(111) face of bare copper, ordered monolayer of the amine C6H7N (R-NH2 → RNH2*, R = phenyl), Γ = 4.55 molecules nm⁻², 2/cell by rev-vdW-DF2 (remark: this kind of calculation missed its lab check; not every molecule is bonded to the surface) -> monolayer height, measured from the uncoated surface's highest atom to the molecules' highest atom with H omitted 6.1 angstrom